DFT results

GFN1-xTB (tight binding) run on 4H-SiC, ε_biax = -0.5% in the (10-10) plane finished: orientationally averaged effective hole mass (harmonic average) = 0.892 mₑ, energy relative to the unstrained structure = 0.812 meV atom⁻¹, average in-plane normal stress (+ tensile, − compressive) = -2.305 GPa; vs observed: unstrained SiC (4H, P63mc): hole mass 1 m_e (300 K)
PBE run on Ba3TiO5 (I4/mcm), -1% biaxial strain in the (110) plane (remark: doubtful) finished: orientationally averaged effective hole mass (harmonic average) = 1.238 mₑ
PW91 run on trigonal ordered Hg0.25Zn0.75S (P3m1), ε_biax = +1.5% in the (0001) plane finished: orientationally averaged effective hole mass (harmonic average) = 0.384 mₑ
PBE run on tetragonal CsLiCdF4 (cesium lithium cadmium fluoride) (P4/mmm), with the lattice vectors of CsLiCoF4 finished: orientationally averaged effective hole mass (harmonic average) = 1.316 mₑ
rev-vdW-DF2 run on monoclinic ordered Sn0.5Ge0.5Te (P21/m) (remark: doubtful: the gap is so narrow that the bands may be inverted) finished: orientationally averaged effective hole mass (harmonic average) = 0.079 mₑ
r²SCAN+rVV10 run on PbBeS2 (P3m1) (remark: doubtful) finished: orientationally averaged effective hole mass (harmonic average) = 0.566 mₑ
PBEsol run on θ-Al2O3 finished: orientationally averaged effective hole mass (harmonic average) = 4.152 mₑ
PBE run on trigonal YScInN3 (yttrium scandium indium nitride) (P3m1) (remark: doubtful) finished: orientationally averaged effective hole mass (harmonic average) = 0.424 mₑ